clean Si(100)-p(2×2) surface with asymmetric dimers, Br atom (bonded to Si of the surface; one of 2 alike) of reacted Br2 (split into 2 × Br (on Si)), adsorbed at a surface density of 0.85 × 10¹⁴ per cm² by r2SCAN ΔSCF on r2SCAN+rVV10 geometries (remark: not checked against measurements; other products may be lower) => Br 3d5/2 binding energy shift relative to Br bonded to Br in gas-phase Br₂ -3.33 eV, initial-state Br 3d5/2 CLS vs Br bonded to Br in Br₂(g) -1.07 eV, final-state part of ΔBE(Br 3d5/2) vs. Br bonded to Br in Br₂(g) -2.26 eV
bixbyite In₂O₃ in No. 206, Ga substitutional on In paired with a vacancy on the In sublattice, charge -3, on the In site with 6 O at 2.18 Å and the In site with 6 O at 2.13 to 2.23 Å, atom: In with 6 O at 2.08 to 2.31 Å, 3.3 Å from the defect by HSE06 ΔSCF on r2SCAN geometries (remark: such values missed their lab check, which had only other elements) => In 3d binding energy shift with respect to the corresponding site in the pristine bulk -1.27 eV, ΔEB(In 3d) relative to the perfect-crystal In site average -1.25 eV
bare Cu(111), TaCl5 adsorbed on a full inhibitor layer of aniline (bound by aniline → C6H6N* + ½ H2; 5.4 per nm²), less one molecule per cell,, 1.48 nm² cell by optB88-vdW//r2SCAN+rVV10 (remark: not checked against measurements) => molecular adsorption energy (negative if bound) -0.62 eV
amorphous HfO₂ with 6.7×10¹⁴ OH/cm², reaction [C5H7O2]* + MoCl5 → Cl* + [C5H7O2]MoCl4* at a full inhibitor layer of acetylacetone (enol) (bound by Hacac + OH* → C5H7O2* + H2O; 3.3 per nm²), less one molecule per cell,, slab cell with a surface area of 1.19 nm² by optB88-vdW//r2SCAN+rVV10 (remark: not checked against measurements; its electronic state is in doubt; one patch of a glass that a learned potential made) => ETS relative to the separated reactants 0.03 eV, activation energy Ea referenced to the adsorbed state 1.00 eV
reaction Co(iPr-amd)2* + O* → Co(CH3CH(CH2)NC(CH3)NCH(CH3)CH3)(iPr-amd)* + OH* on Co(0001), iPr-amd: N,N'-diisopropylacetamidinate by rev-vdW-DF2 (remark: the barrier may be far too high, as the path may not begin at the reactant's lowest pose) => C-H bond length in the transition state (breaking bond) 1.42 angstrom, TS H···O distance (bond formation) 1.20 angstrom, modulus of the imaginary harmonic frequency of the transition structure on a rigid slab 1296 cm⁻¹, net QTAIM charge on the adsorbate in the transition state -1.60 e, ZPE difference between transition state and initial state -0.15 eV
electron-induced dipolar dissociation of gaseous NH₂OH into H⁻ and H₂NO⁺, parent molecule: hydroxylamine by PBE0-D3(BJ)//ωB97X-D3(BJ) (remark: not checked against measurements) => 0 K thermochemical limit for the reaction 11.72 eV
Ge(111), with one Cl on each top Ge atom, etch step (*Ge)3GeCl + MeOH(g) → (*Ge)3Ge(OCH3) + HCl(g) (MeOH replacing Cl), 1.25 nm² cell by RPBE//r2SCAN+rVV10 (remark: r2SCAN+rVV10 missed its lab check on barriers) => forward barrier from the adsorbed state 1.89 eV, TS energy relative to isolated reactants 1.99 eV, reverse activation barrier with respect to the adsorbed final state 1.22 eV, overall Ea (max. rise from any state to a later one, incl. desorption) 1.99 eV
InGaZnO₄ (amorphous, quench rate = 3 K/ps), O atom (bonded to 1 Ga and 3 Zn at 1.88 to 2.13 Å), undefected host, quenched structure no. 8 by r2SCAN (remark: such values missed their lab check; a learned potential made the glass) => electric quadrupole coupling constant C_Q of the O-17 nucleus 2.43 MHz, η (EFG) 0.79
1T-HfS₂ in No. 164, Mo interstitial by r2SCAN+rVV10 with HSE06 band edges (remark: a lower state may be missing; such peaks were too low in GaN) => PL peak position for radiative electron capture by the +3 charge state 0.72 eV
Ge4Se3S in P-1, interstitial Cr, an ordered alloy, in the growth that favours it most, with chemical potentials relative to the elements of -1.76 eV for Cr by r2SCAN+rVV10 with HSE06 band edges (remark: a lower state may be missing; the defect may not keep this charge in a larger cell; not checked against measurements) => ΔEf(q = +4) with the Fermi energy at the VBM 2.43 eV
polar Pca2₁ HfO₂ containing Mg on 3.12% of cation sites together with compensating O-site vacancies on 1.56% of O sites, (001) film, 0% biaxial strain, Hf₃₁MgO₆₃ SQS cell, single domain, axis 1 = long axis, axis 3 ∥ P (fluorite reference) by r2SCAN (remark: not checked against measurements) => elastic tensor component C44 90 GPa, elastic tensor component C55 84 GPa, elastic tensor component C66 125 GPa
gaseous HNsBu2⁺, doublet, cation of: di-sec-butylamine by ωB97X-D3(BJ) => lowest net charge of one CH₃ group from Hirshfeld population analysis 0.06 e, most positive CH₃ group charge (Hirshfeld) 0.12 e, net charge on each CH₂ group from Hirshfeld population analysis 0.07 e, net charge on each CH group from Hirshfeld population analysis 0.11 e, Hirshfeld group charge of NH 0.28 e, lowest Hirshfeld group spin population ρs(CH₃) 0.01
α-cristobalite SiO₂(101) with an F coverage of 4.9 nm⁻², reaction Si* + F* + CF3COOH(g) → Si(CF3COO)* + HF(g) at a top Si atom (originally bonded to 3 O and 1 F), A = 1.63 nm² per surface cell by HSE06-D3(BJ)//r2SCAN+rVV10 (remark: not checked against measurements) => energy change on ligand uptake 0.50 eV
beta-Ga₂O₃ in No. 12, Al substitutional on Ga paired with interstitial O, charge -2, on the Ga site with 6 O at 1.94 to 2.08 Å, atom: Al with 6 O at 1.76 to 1.98 Å, part of the defect by HSE06 ΔSCF on r2SCAN geometries (remark: such values missed their lab check, which had only other elements) => Al 2p core-level shift with respect to Al_Ga in the 0 charge state -1.10 eV
thermal ALD of RuSi on Ru/Si-terminated CsCl-type RuSi(110) from Ru(C6H6)(chd), then SiHCl3, then H2, doses: 10 Pa for 2 s then 100 Pa for 10 s then 100 Pa for 10 s, with 5 s purges, chd: 1,3-cyclohexadiene by a mean-field microkinetic model on r2SCAN+rVV10//rev-vdW-DF2 (worse than guessing on published processes) (remark: this model missed its lab check; growth from the precursor alone may be false; the model has no sink for the precursor's carbon, so any that stays limits growth; some by-products' volatility is assumed; no growth of RuSi, with solid SiC favoured; that may be false, as this functional puts deposition too far uphill; not yet steady) => net growth per cycle of ruthenium at a deposition temperature of 300 °C 0.00 atoms/nm², net growth per cycle of silicon at a deposition temperature of 300 °C 0.00 atoms/nm²
interstitial O in a non-crystalline In-Ga-Zn mixed oxide (In:Ga:Zn = 1:1:2 by moles of metal), charge -1, with O bonded to Ga at 1.91 Å, Ga at 1.93 Å, Zn at 2.02 Å, Zn at 2.02 Å by r2SCAN (remark: a learned potential made the glass) => net charge on that O (Bader partitioning) -1.31 e